Within evGW0@r2SCAN, O1 S5 Sn4 (Cm, #8) is found to have a calculated band gap of 2.06 eV.